rhombohedral perovskite lanthanum aluminate, interstitial sulfur atom (S_i), ground-state configuration along the migration path; GGA-PBEsol (remark: rough, as the host's stress is far from linear; a rival form or path lies close; not checked against measurements); lowest eigenvalue of the elastic dipole tensor in charge state +2, with the Fermi level at the VBM (positive for lattice expansion) 17.7 eV; middle eigenvalue of the elastic dipole tensor, charge state +2, EF at the valence band maximum (positive for lattice expansion) 22.8 eV; maximum eigenvalue of the elastic dipole tensor Pij for q = +2 and EF = E_VBM (positive = expansive) 36.8 eV
4H-silicon carbide [P63mc], germanium replacing silicon neighboring boron replacing carbon (Ge_Si–B_C), minimum-energy configuration at every charge state; HSE06 hybrid DFT (remark: not checked against measurements); lowest eigenvalue of the elastic dipole tensor in charge state -1, with the Fermi level at the VBM (positive for lattice expansion) 10.0 eV; middle eigenvalue of the elastic dipole tensor, charge state -1, EF at the valence band maximum (positive for lattice expansion) 10.6 eV; maximum eigenvalue of the elastic dipole tensor Pij for q = -1 and EF = E_VBM (positive = expansive) 14.5 eV
alpha-quartz silica [P3221], zirconium replacing silicon neighboring boron replacing silicon (Zr_Si–B_Si), minimum-energy configuration at every charge state; HSE06 hybrid DFT (remark: not checked against measurements); lowest eigenvalue of the elastic dipole tensor in charge state -1, with the Fermi level at the VBM (positive for lattice expansion) -3.4 eV; middle eigenvalue of the elastic dipole tensor, charge state -1, EF at the valence band maximum (positive for lattice expansion) 0.7 eV; maximum eigenvalue of the elastic dipole tensor Pij for q = -1 and EF = E_VBM (positive = expansive) 7.9 eV
tetragonal rutile tin dioxide, interstitial calcium atom (Ca_i), ground-state configuration along the migration path; r2SCAN meta-GGA (remark: not checked against measurements); lowest eigenvalue of the elastic dipole tensor in charge state +2, with the Fermi level at the VBM (positive for lattice expansion) 11.2 eV; middle eigenvalue of the elastic dipole tensor, charge state +2, EF at the valence band maximum (positive for lattice expansion) 18.6 eV; maximum eigenvalue of the elastic dipole tensor Pij for q = +2 and EF = E_VBM (positive = expansive) 26.6 eV
cadmium telluride (CdTe), tellurium vacancy (V_Te), minimum-energy configuration at every charge state; DD-r2SCAN (remark: not checked against measurements); lowest eigenvalue of the elastic dipole tensor in charge state 0 (positive for lattice expansion) -9.9 eV; intermediate principal elastic dipole component, charge 0 (sign convention: positive = expansive) -4.8 eV; largest principal value of the elastic dipole tensor in charge state 0 (positive for lattice expansion) -3.9 eV
indium phosphide (InP), silicon replacing indium neighboring beryllium replacing indium (Si_In–Be_In), minimum-energy configuration at every charge state; HSE06 hybrid DFT; lowest eigenvalue of the elastic dipole tensor in charge state 0 (positive for lattice expansion) -18.3 eV; intermediate principal elastic dipole component, charge 0 (sign convention: positive = expansive) -18.2 eV; largest principal value of the elastic dipole tensor in charge state 0 (positive for lattice expansion) -17.6 eV
bixbyite yttrium oxide, interstitial vanadium atom, ground-state configuration along the migration path; HSE06 hybrid DFT (remark: the supercell may bias an open shell's anisotropy; not checked against measurements); lowest eigenvalue of the elastic dipole tensor in charge state +2, with the Fermi level at the VBM (positive for lattice expansion) 5.1 eV; middle eigenvalue of the elastic dipole tensor, charge state +2, EF at the valence band maximum (positive for lattice expansion) 5.1 eV; maximum eigenvalue of the elastic dipole tensor Pij for q = +2 and EF = E_VBM (positive = expansive) 11.4 eV
diamond cubic Si [Fd-3m], Se on Si's site next to interstitial H, in its lowest form at each charge; HSE06 hybrid DFT; lowest eigenvalue of the elastic dipole tensor in charge state +1, with the Fermi level at the VBM (positive for lattice expansion) 4.0 eV; middle eigenvalue of the elastic dipole tensor, charge state +1, EF at the valence band maximum (positive for lattice expansion) 4.0 eV; maximum eigenvalue of the elastic dipole tensor Pij for q = +1 and EF = E_VBM (positive = expansive) 8.8 eV
α-Al2O3 [R-3c], Cl on O's site next to Si on Al's site, in its lowest form at each charge; r2SCAN meta-GGA (remark: not checked against measurements); lowest eigenvalue of the elastic dipole tensor in charge state 0 (positive for lattice expansion) 22.4 eV; intermediate principal elastic dipole component, charge 0 (sign convention: positive = expansive) 30.0 eV; largest principal value of the elastic dipole tensor in charge state 0 (positive for lattice expansion) 39.4 eV
sinoite (disilicon dinitride oxide), interstitial iron atom (Fe_i), ground-state configuration along the migration path; GGA-PBEsol (remark: the supercell may bias an open shell's anisotropy; not checked against measurements); lowest eigenvalue of the elastic dipole tensor in charge state +2, with the Fermi level at the VBM (positive for lattice expansion) -13.8 eV; middle eigenvalue of the elastic dipole tensor, charge state +2, EF at the valence band maximum (positive for lattice expansion) -11.7 eV; maximum eigenvalue of the elastic dipole tensor Pij for q = +2 and EF = E_VBM (positive = expansive) -8.1 eV
gallium phosphide (GaP), interstitial germanium atom (Ge_i), ground-state configuration along the migration path; r2SCAN meta-GGA (remark: a rival form or path lies close; not checked against measurements); lowest eigenvalue of the elastic dipole tensor in charge state 0 (positive for lattice expansion) 6.6 eV; intermediate principal elastic dipole component, charge 0 (sign convention: positive = expansive) 13.1 eV; largest principal value of the elastic dipole tensor in charge state 0 (positive for lattice expansion) 24.1 eV
CuAu-type GaInAs2, gallium vacancy neighboring sulfur replacing arsenic (V_Ga–S_As), ordered alloy, ground-state structure in each charge state; HSEsol (remark: not checked against measurements); lowest eigenvalue of the elastic dipole tensor in charge state -1, with the Fermi level at the VBM (positive for lattice expansion) -11.5 eV; middle eigenvalue of the elastic dipole tensor, charge state -1, EF at the valence band maximum (positive for lattice expansion) -7.5 eV; maximum eigenvalue of the elastic dipole tensor Pij for q = -1 and EF = E_VBM (positive = expansive) -3.0 eV
gallium nitride (GaN), cadmium replacing gallium neighboring arsenic replacing nitrogen (Cd_Ga–As_N), minimum-energy configuration at every charge state; HSE06 hybrid DFT (remark: not checked against measurements); lowest eigenvalue of the elastic dipole tensor in charge state +1, with the Fermi level at the VBM (positive for lattice expansion) 14.4 eV; middle eigenvalue of the elastic dipole tensor, charge state +1, EF at the valence band maximum (positive for lattice expansion) 36.6 eV; maximum eigenvalue of the elastic dipole tensor Pij for q = +1 and EF = E_VBM (positive = expansive) 36.6 eV
beta-silicon nitride [P63/m], titanium replacing silicon neighboring antisite silicon on the nitrogen sublattice (Ti_Si–Si_N), minimum-energy configuration at every charge state; HSE06 hybrid DFT (remark: the spin is unsure; the supercell may bias an open shell's anisotropy; not checked against measurements); lowest eigenvalue of the elastic dipole tensor in charge state +2, with the Fermi level at the VBM (positive for lattice expansion) -2.0 eV; middle eigenvalue of the elastic dipole tensor, charge state +2, EF at the valence band maximum (positive for lattice expansion) -0.1 eV; maximum eigenvalue of the elastic dipole tensor Pij for q = +2 and EF = E_VBM (positive = expansive) 16.0 eV
monoclinic hafnium oxide, calcium replacing hafnium neighboring carbon replacing oxygen (Ca_Hf–C_O), minimum-energy configuration at every charge state; HSE06 hybrid DFT (remark: the supercell may bias an open shell's anisotropy; not checked against measurements); lowest eigenvalue of the elastic dipole tensor in charge state 0 (positive for lattice expansion) 7.3 eV; intermediate principal elastic dipole component, charge 0 (sign convention: positive = expansive) 10.7 eV; largest principal value of the elastic dipole tensor in charge state 0 (positive for lattice expansion) 20.7 eV
gallium arsenide (GaAs), gallium vacancy neighboring tellurium replacing arsenic (V_Ga–Te_As), minimum-energy configuration at every charge state; HSE06 hybrid DFT; lowest eigenvalue of the elastic dipole tensor in charge state -1, with the Fermi level at the VBM (positive for lattice expansion) -4.9 eV; middle eigenvalue of the elastic dipole tensor, charge state -1, EF at the valence band maximum (positive for lattice expansion) -0.8 eV; maximum eigenvalue of the elastic dipole tensor Pij for q = -1 and EF = E_VBM (positive = expansive) 0.5 eV
titanium nitride (TiN), titanium vacancy neighboring vanadium replacing titanium, ground-state configuration along the migration path; GGA-PBEsol (remark: a rival form or path lies close; not checked against measurements); P_min, lowest principal value of the elastic dipole tensor Pij (P > 0 for expansion) -9.0 eV; median of the three elastic dipole tensor eigenvalues (positive when the crystal tends to expand) -8.9 eV; highest principal component of the elastic dipole tensor, P_max (positive for expansion of the host) -8.9 eV
bixbyite indium oxide [Ia-3], titanium replacing indium neighboring nitrogen replacing oxygen (Ti_In–N_O), minimum-energy configuration at every charge state; r2SCAN meta-GGA (remark: the supercell may bias an open shell's anisotropy; not checked against measurements); lowest eigenvalue of the elastic dipole tensor in charge state +3, with the Fermi level at the VBM (positive for lattice expansion) 1.3 eV; middle eigenvalue of the elastic dipole tensor, charge state +3, EF at the valence band maximum (positive for lattice expansion) 3.3 eV; maximum eigenvalue of the elastic dipole tensor Pij for q = +3 and EF = E_VBM (positive = expansive) 7.2 eV
zinc-blende GaSb [F-43m], Be on Ga's site next to a vacancy of Sb, in its lowest form at each charge; r2SCAN meta-GGA (remark: not checked against measurements); lowest eigenvalue of the elastic dipole tensor in charge state 0 (positive for lattice expansion) -16.4 eV; intermediate principal elastic dipole component, charge 0 (sign convention: positive = expansive) -6.0 eV; largest principal value of the elastic dipole tensor in charge state 0 (positive for lattice expansion) -3.3 eV
HfZrO4 [Pc], Mg on Hf's site next to Sc on Hf's site, an ordered alloy, in its lowest form at each charge; r2SCAN meta-GGA (remark: the pair may not be bound; not checked against measurements); lowest eigenvalue of the elastic dipole tensor in charge state -3, with the Fermi level at the VBM (positive for lattice expansion) -0.3 eV; middle eigenvalue of the elastic dipole tensor, charge state -3, EF at the valence band maximum (positive for lattice expansion) 8.9 eV; maximum eigenvalue of the elastic dipole tensor Pij for q = -3 and EF = E_VBM (positive = expansive) 10.0 eV
zinc-blende ZnS [F-43m], Al on Zn's site next to Al on Zn's site, in its lowest form at each charge; r2SCAN meta-GGA (remark: the pair may not be bound; not checked against measurements); lowest eigenvalue of the elastic dipole tensor in charge state +2, with the Fermi level at the VBM (positive for lattice expansion) 3.8 eV; middle eigenvalue of the elastic dipole tensor, charge state +2, EF at the valence band maximum (positive for lattice expansion) 4.0 eV; maximum eigenvalue of the elastic dipole tensor Pij for q = +2 and EF = E_VBM (positive = expansive) 4.1 eV
α-beryllium oxide, beryllium vacancy neighboring sodium replacing beryllium (V_Be–Na_Be), ground-state configuration along the migration path; r2SCAN meta-GGA (remark: the pair may not be bound; not checked against measurements); lowest eigenvalue of the elastic dipole tensor in charge state -3, with the Fermi level at the VBM (positive for lattice expansion) 13.2 eV; middle eigenvalue of the elastic dipole tensor, charge state -3, EF at the valence band maximum (positive for lattice expansion) 33.3 eV; maximum eigenvalue of the elastic dipole tensor Pij for q = -3 and EF = E_VBM (positive = expansive) 34.1 eV
hafnium silicate (HfSiO4) [I41/amd], antisite silicon on the hafnium sublattice neighboring fluorine replacing oxygen (Si_Hf–F_O), minimum-energy configuration at every charge state; DD-r2SCAN (remark: not checked against measurements); lowest eigenvalue of the elastic dipole tensor in charge state -1, with the Fermi level at the VBM (positive for lattice expansion) 9.4 eV; middle eigenvalue of the elastic dipole tensor, charge state -1, EF at the valence band maximum (positive for lattice expansion) 14.7 eV; maximum eigenvalue of the elastic dipole tensor Pij for q = -1 and EF = E_VBM (positive = expansive) 17.3 eV
monoclinic ZrO2 [P21/c], Mg on Zr's site next to Nb on Zr's site, in its lowest form at each charge; HSE06 hybrid DFT (remark: not checked against measurements); lowest eigenvalue of the elastic dipole tensor in charge state -1, with the Fermi level at the VBM (positive for lattice expansion) -8.5 eV; middle eigenvalue of the elastic dipole tensor, charge state -1, EF at the valence band maximum (positive for lattice expansion) -5.8 eV; maximum eigenvalue of the elastic dipole tensor Pij for q = -1 and EF = E_VBM (positive = expansive) -3.2 eV
aluminum nitride (AlN), aluminum vacancy neighboring zinc replacing aluminum (V_Al–Zn_Al), minimum-energy configuration at every charge state; HSE06 hybrid DFT (remark: the spin is unsure; not checked against measurements); lowest eigenvalue of the elastic dipole tensor in charge state 0 (positive for lattice expansion) 11.8 eV; intermediate principal elastic dipole component, charge 0 (sign convention: positive = expansive) 13.6 eV; largest principal value of the elastic dipole tensor in charge state 0 (positive for lattice expansion) 14.0 eV
cubic scandium oxide [Ia-3], scandium vacancy neighboring calcium replacing scandium (V_Sc–Ca_Sc), ground-state configuration along the migration path; GGA-PBEsol (remark: the pair may not be bound; a rival form or path lies close; not checked against measurements); lowest eigenvalue of the elastic dipole tensor in charge state -4, with the Fermi level at the VBM (positive for lattice expansion) 17.3 eV; middle eigenvalue of the elastic dipole tensor, charge state -4, EF at the valence band maximum (positive for lattice expansion) 19.8 eV; maximum eigenvalue of the elastic dipole tensor Pij for q = -4 and EF = E_VBM (positive = expansive) 27.6 eV
diamond-cubic Ge [Fd-3m], N on Ge's site next to N on Ge's site, in its lowest form at each charge; r2SCAN meta-GGA; lowest eigenvalue of the elastic dipole tensor in charge state 0 (positive for lattice expansion) -26.4 eV; intermediate principal elastic dipole component, charge 0 (sign convention: positive = expansive) -26.4 eV; largest principal value of the elastic dipole tensor in charge state 0 (positive for lattice expansion) 2.1 eV
monoclinic gallium oxide, silicon replacing gallium neighboring iron replacing gallium (Si_Ga–Fe_Ga), minimum-energy configuration at every charge state; HSE06 hybrid DFT (remark: the supercell may bias an open shell's anisotropy; not checked against measurements); lowest eigenvalue of the elastic dipole tensor in charge state +1, with the Fermi level at the VBM (positive for lattice expansion) -4.8 eV; middle eigenvalue of the elastic dipole tensor, charge state +1, EF at the valence band maximum (positive for lattice expansion) -3.4 eV; maximum eigenvalue of the elastic dipole tensor Pij for q = +1 and EF = E_VBM (positive = expansive) -1.6 eV
fluorite calcium fluoride, calcium vacancy neighboring magnesium replacing calcium (V_Ca–Mg_Ca), ground-state configuration along the migration path; HSE06 hybrid DFT (remark: not checked against measurements); lowest eigenvalue of the elastic dipole tensor in charge state -2, with the Fermi level at the VBM (positive for lattice expansion) 4.1 eV; middle eigenvalue of the elastic dipole tensor, charge state -2, EF at the valence band maximum (positive for lattice expansion) 5.9 eV; maximum eigenvalue of the elastic dipole tensor Pij for q = -2 and EF = E_VBM (positive = expansive) 7.7 eV
c-boron arsenide, silicon replacing boron neighboring antisite arsenic on the boron sublattice (Si_B–As_B), minimum-energy configuration at every charge state; HSE06 hybrid DFT (remark: not checked against measurements); lowest eigenvalue of the elastic dipole tensor in charge state 0 (positive for lattice expansion) 20.0 eV; intermediate principal elastic dipole component, charge 0 (sign convention: positive = expansive) 28.9 eV; largest principal value of the elastic dipole tensor in charge state 0 (positive for lattice expansion) 33.0 eV
zinc telluride (ZnTe), interstitial hydrogen atom neighboring phosphorus replacing tellurium (H_i–P_Te), minimum-energy configuration at every charge state; DD-r2SCAN (remark: not checked against measurements); lowest eigenvalue of the elastic dipole tensor in charge state 0 (positive for lattice expansion) -2.3 eV; intermediate principal elastic dipole component, charge 0 (sign convention: positive = expansive) -2.3 eV; largest principal value of the elastic dipole tensor in charge state 0 (positive for lattice expansion) 0.4 eV
MgO [Fm-3m], Ga on Mg's site next to Li on Mg's site, in its lowest form at each charge; DD-r2SCAN (remark: the supercell may bias an open shell's anisotropy; not checked against measurements); lowest eigenvalue of the elastic dipole tensor in charge state +1, with the Fermi level at the VBM (positive for lattice expansion) -1.1 eV; middle eigenvalue of the elastic dipole tensor, charge state +1, EF at the valence band maximum (positive for lattice expansion) -0.7 eV; maximum eigenvalue of the elastic dipole tensor Pij for q = +1 and EF = E_VBM (positive = expansive) 0.6 eV